Task: estimate the GGA-PBEsol result for the band of the Ru-C stretch of CH2 bonded to C and Ru (mixed with the skeletal bend at C bonded to three C and Ru; 2 modes per cell) at the reacting site after the step O-H* + Ru(EtCp)(dmpd) → O-Ru(dmpd)* + EtCpH (dmpd = 2,4-dimethylpentadienyl) on low-cristobalite SiO₂(101) (single-silanol coverage: 4.9 nm⁻²) (cell covering 1.6 square nanometres) (remark: not checked against measurements; the product may have lower forms).
Answer: surface-normal component of the infrared intensity per cell 1.0 km/mol